{"formula": "SrCrHf7O16", "sg": "P1", "xc": "PBE0", "remark": "the magnetic order is undecided", "net moment [μB/atom]": 0.16}
{"formula": "orthorhombic AlSiCN", "sg": "No. 26", "xc": "DFT (r2SCAN)", "energy of formation [eV/atom]": -0.77}